Computed values

We ran DFT (PBEsol) on random substitution of lanthanum by silicon in LaSi2 (space group I41/amd) (6.2 per 100 lattice sites, or 19% of the La sites) (remark: many defects may have changed form on relaxing; not fully relaxed) and found that its typical distance from La to the nearest La is 4.03 Å, its typical distance from La to the nearest Si is 3.09 Å and its typical distance from Si to the nearest Si is 2.35 Å.